Calculated properties

DFT-LDA run on TaSe2 [P-6m2] finished: DOS within ~0.4 eV of EF = 0.682 states/eV per atom